Computed values

compound, system, theory, result
Ta6C5Si, "(100) thin film, about 10 Å thick ({110} on the underlying cubic axes), with Nb for the outermost Ta", PBEsol, computed band-gap energy 0.0 eV
SiO2, "(100) film, about 8 Å thick, with S for the outermost O", HSE06, E_vac − E_CBM 1.6 eV